Computed values

1. chalcopyrite BeSiAs₂, for T = 300 K: r2SCAN 50% quantile of the κ_L-weighted phonon frequency distribution 90 cm⁻¹, 90% quantile of the κ_L-weighted phonon frequency distribution 149 cm⁻¹
2. monoclinic Ga₂CaO₄, for T = 300 K: r2SCAN 50% quantile of the κ_L-weighted phonon frequency distribution 43 cm⁻¹, 90% quantile of the κ_L-weighted phonon frequency distribution 187 cm⁻¹